Ag2GeS4Zn (Pmn2_1, No. 31); HSE03; theoretical band-gap energy: 1.70 eV; vs experiment: Ag2GeS4Zn (phase not stated): band gap 2.5 eV (powder)
HfMgNiZn(110) (F-43m, No. 216), 11.1 Å thick film; HISS+SOC; theoretical band-gap energy: 0.00 eV
AgGa2Rh2(100) (P4/mbm, No. 127), 14.2 Å thick film; HSEsol; theoretical band-gap energy: 0.00 eV
Al5As2Sb3(11-20) (R3m, No. 160), 6.3 Å thick film; HISS; theoretical band-gap energy: 0.85 eV
AlAu8Pd2(100) (C2/m, No. 12), 6.9 Å thick film; HSE06; theoretical band-gap energy: 0.00 eV
Al2S6Y3 (C2/m, No. 12); TASK; theoretical band-gap energy: 0.00 eV
AsLi6Sb(11-20) (P-6m2, No. 187), 9.0 Å thick film; HSE06; theoretical band-gap energy: 1.35 eV
SSc2SeTe (Cm, No. 8); HSE06; theoretical band-gap energy: 0.88 eV